DFT results

Within r2SCAN+rVV10, CsCuWS4 (space group I-4) is found to have a net magnetization of 0.00 μB/atom.
Within GGA-PBE, Zr3Nb2Si3 (space group P63/mcm) is found to have a crystal density of 6.27 g/cm^3, an energy above the convex hull of competing phases of -13 meV atom⁻¹, an E_coh of 6.59 eV/atom and a D(EF) of 0.61 per eV per atom.
Within GGA-PBE, BaNi2Ru2B4 (space group P-4) is found to have an atomic volume of 12.4 Å^3/atom.
Co3PdN (space group Pm-3m) was studied in r2SCAN meta-GGA, where its crystal density equals 9.06 g/cm^3, its energy above the convex hull of competing phases equals -8 meV atom⁻¹, its E_coh equals 4.63 eV/atom and its D(EF) equals 0.77 per eV per atom.